r²SCAN+rVV10 gives Ga,F-codoped polar orthorhombic ZrO<sub>2</sub> (Pca2₁) with Ga on 6.25% of cation sites and F on 3.12% of anion sites (stress-free, Zr<sub>30</sub>Ga<sub>2</sub>O<sub>62</sub>F<sub>2</sub> SQS supercell, one configuration) (remark: not checked against measurements) a lattice constant a of 5.282 Å, a lattice constant b of 5.051 Å and a lattice constant c of 5.074 Å.